First-principles data

Compound; lab value; Theory; Remark; Result
IrGe(011)/trigonal SiO2(10-10) Schottky contact; -; r2SCAN+rVV10 with HSE06 band edges; this method failed a lab check: a barrier's change between two metals on one substrate; "n-type Schottky barrier height 4.39 eV; p-type Schottky barrier height 3.47 eV"
a-Sr0.5Ta0.5O1.5N0.17/4H-SiC interface; -; r2SCAN with hybrid band edges; "a learned potential made the glass; this method failed a lab check: barrier for electrons"; conduction-band offset ΔEc (barrier for electrons) -0.0190 eV
single-layer α-In2Se3 (tetrahedral In down) supported on Rh(111); -; r2SCAN+rVV10 with HSE06 band edges; this method failed a lab check: a barrier's change between two contacts, against spectra; "n-type Schottky barrier height 0.540 eV; p-type Schottky barrier height 0.998 eV"
TiAl(001)/MgGeAs2(110) Schottky contact; -; r2SCAN+rVV10 with HSE06 band edges; this method failed a lab check: a barrier's change between two metals on one substrate; "n-type Schottky barrier height 0.641 eV; p-type Schottky barrier height 0.872 eV"
Mo contact to BP(110); -; r2SCAN with HSE06 band edges; "this method failed a lab check: a barrier's change between two contacts on one III–V crystal; this method failed a lab check: a barrier's change between two nitrides or other such compounds on Si or Ge"; "n-type Schottky barrier height 1.02 eV; p-type Schottky barrier height 0.930 eV"
Ag(110)/AgCl(110) Schottky contact, coincidence cell 4; Ag on AgCl: Schottky barrier for electrons 1.1 eV (single crystal, internal photoemission threshold); r2SCAN+rVV10 with HSE06 band edges; this method failed a lab check: a barrier's change between two metals on one substrate; "n-type Schottky barrier height 1.02 eV; p-type Schottky barrier height 1.34 eV"
BaMoO3(100)/PtP2(100) Schottky contact; -; r2SCAN+rVV10 with HSE06 band edges; this method failed a lab check: a barrier's change between two metals on one substrate; "n-type Schottky barrier height 0.828 eV; p-type Schottky barrier height 0.929 eV"
Bi(01-15)/MgGeO3(11-1) Schottky contact, coincidence cell 3; -; r2SCAN+rVV10 with HSE06 band edges; this method failed a lab check: a barrier's change between two metals on one substrate; "n-type Schottky barrier height 2.29 eV; p-type Schottky barrier height 2.29 eV"